First-principles data

DFT-PBE run on In2Cu3Li (P-3m1) finished: average volume per atom = 18.8 Å3/atom